First-principles data

r2SCAN run on MoMnAs (P42/mmc) finished: density of states within about 0.4 eV of the Fermi level = 0.418 states/eV per atom, energy relative to the F-43m order = 204.5 meV/atom
HSE06 run on NbV2W9 (Immm), +5.4% shear strain between [010] and [001] finished: density of states within about 0.4 eV of the Fermi level = 0.352 states/eV per atom, energy relative to the unstrained cell = 16.05 meV/atom, shear stress = 5.971 GPa
r2SCAN run on Pb4Zn3Se7 (R3m), at 4 GPa finished: density of states within about 0.4 eV of the Fermi level = 0.076 states/eV per atom
OFR2 run on MoAl5 (P6322) finished: density of states within about 0.4 eV of the Fermi level = 0.198 states/eV per atom
HSE06 run on W2V2STe7 (P3m1), -2% biaxial strain in the (0001) plane finished: density of states within about 0.4 eV of the Fermi level = 0.085 states/eV per atom, spin polarisation near the Fermi level = 1.28 %, largest spin moment on one atom = 1.390 μB
PBEsol run on CrRhPtPd (P4mm), -3% biaxial strain in the (100) plane finished: density of states within about 0.4 eV of the Fermi level = 0.965 states/eV per atom, largest spin moment on one atom = 1.145 μB, energy relative to the unstrained cell = 41.72 meV/atom, mean in-plane stress, positive in tension = -17.31 GPa
WC run on FeIr2 (Fmmm) finished: density of states within about 0.4 eV of the Fermi level = 1.118 states/eV per atom, largest spin moment on one atom = 2.025 μB
r2SCAN run on Cd3Dy (I4/mmm), -2.4% uniaxial strain along [110] finished: density of states within about 0.4 eV of the Fermi level = 1.251 states/eV per atom